DFT results

With PBE+D3, we obtain for a (11-20)-oriented surface of Li3N (lithium nitride) (P6/mmm) (12.6 Å slab) an electron affinity χ of 2.9 eV.
Calculations on a (11-20)-oriented surface of MgCdZn2S4 (magnesium cadmium zinc sulfide) (P3m1) (9.8 Å slab) with PBEsol yield an electron affinity χ of 3.7 eV.
Calculations on an isolated sheet of Pt1 Se1 Te1 (P3m1) (1 ML) with PBEsol (remark: doubtful) yield an electron affinity χ of 4.7 eV.
With HSE06, we obtain for a (11-20)-oriented surface of Li4 S1 Se1 (R-3m) (10.4 Å slab) an electron affinity χ of 1.9 eV.
Calculations on the (110) surface of zinc-blende HgSe (F-43m) (13.1 Å film) with HSE06 yield an electron affinity χ of 4.8 eV.
Calculations on V(Hf) (q = 0) in a sheet of Hf1 S1 Se1 (periodic cell with 36 atoms) with PW91 yield an electron affinity χ of 6.2 eV.
Calculations on a film with its surfaces parallel to the (110) planes of AlP (aluminum phosphide) (thickness ≈ 8 Å, As substituted for the outermost P) with PBE yield an electron affinity χ of 4.2 eV.
With LAK, we obtain for a (010)-oriented surface of MgSn2O3 (magnesium tin oxide) (P21/m) (4.0 Å slab) an electron affinity χ of 2.3 eV.
With PBE+D3(BJ), we obtain for a (010)-oriented surface of Sr3P4 (strontium phosphide) (Fdd2) (12.9 Å slab) an electron affinity χ of 2.3 eV.
Calculations on a (110)-oriented surface of 3C-SiC (hydrogen-terminated film, 7.7 Å thick) with LDA yield an electron affinity χ of 3.0 eV.
Calculations on an isolated sheet of Bi1 Br4 I2 In1 (P1) (layer count 2) with LDA yield an electron affinity χ of 4.6 eV.
With PBE+D3(BJ), we obtain for a (11-20)-oriented surface of Al1 Ga1 N1 P1 (R3m) (3.5 Å slab) an electron affinity χ of 3.4 eV.
With PBEsol+D3(BJ), we obtain for a sheet of BeCl2 (P-3m1) (1 layer) an electron affinity χ of 1.7 eV.
With r2SCAN, we obtain for a (11-20)-oriented surface of wurtzite CdO (P63mc) (7.3 Å slab) an electron affinity χ of 5.0 eV.
With HSE06+D3(BJ), we obtain for a (10-10)-oriented surface of K2 O7 Pb2 Si2 (P-3) (14.9 Å slab) an electron affinity χ of 1.3 eV.
With HSE06, we obtain for a sheet of SnS2 an electron affinity χ of 5.0 eV.
Calculations on a sheet of Cd2HgCl6 with HSE06@PBE yield an electron affinity χ of 4.5 eV.
With LDA, we obtain for an isolated sheet of Pt1 S2 Se2 Sn1 (P2/m) (layer count 2) an electron affinity χ of 5.0 eV.
Calculations on an isolated sheet of Hf1 S1 Se2 Te1 Zr1 with r2SCAN+rVV10 yield an electron affinity χ of 5.0 eV.
With r2SCAN+rVV10, we obtain for an isolated sheet of 1T-SnSSe (1 ML) (remark: doubtful) an electron affinity χ of 5.4 eV.
With HSE06@PBE, we obtain for a sheet of GaAlTe2 (P3m1) (2 layers) an electron affinity χ of 3.5 eV.
With r2SCAN, we obtain for an isolated sheet of Ge6 Pb2 S3 Se5 an electron affinity χ of 3.7 eV.
Calculations on a (001)-oriented surface of scheelite CaWO4 (11.5 Å slab) with PBEsol yield an electron affinity χ of 3.6 eV.
Calculations on a (010)-oriented surface of Br1 Mn1 S2 Sb1 (C2/m) (5.7 Å slab) with PBEsol yield an electron affinity χ of 4.5 eV.
With WC, we obtain for an isolated sheet of S1 Se1 W1 (P-3m1) (layer count 4) an electron affinity χ of 4.4 eV.
With r2SCAN, we obtain for a (100)-oriented surface of Cd3 Hg2 Se1 Te4 (I-4m2) (4.6 Å slab) an electron affinity χ of 3.7 eV.
Calculations on a (110)-oriented surface of Cs2MoTlF6 (cesium molybdenum thallium fluoride) (Fm-3m) (13.5 Å slab) with LDA yield an electron affinity χ of 2.1 eV.
Calculations on a (110)-oriented surface of YSc3InN5 (yttrium scandium indium nitride) (I4mm) (6.9 Å slab) with LDA yield an electron affinity χ of 3.0 eV.
Calculations on the (010) surface of alpha-SnS (Pnma) (8.0 Å film) with HSE06@PBE yield an electron affinity χ of 3.9 eV. When SnS (Pnma) is measured, the electron affinity is 3.65 eV (single crystal, 300 K, XPS and IPES).
With LDA, we obtain for a film with its surfaces parallel to the (110) planes of InP (indium phosphide) (thickness ≈ 8 Å, Sb substituted for the outermost P) an electron affinity χ of 3.9 eV.
With BLYP, we obtain for a (010)-oriented surface of Ta2O5 (tantalum oxide) (Cmmm) (13.0 Å slab) an electron affinity χ of 4.2 eV. In experiments on Ta2O5 (phase not stated), the electron affinity is 3.3 eV.
Calculations on a film with its surfaces parallel to the (10-10) planes of CdSe (cadmium selenide) (thickness ≈ 11 Å, S substituted for the outermost Se) with HSE03 yield an electron affinity χ of 4.1 eV.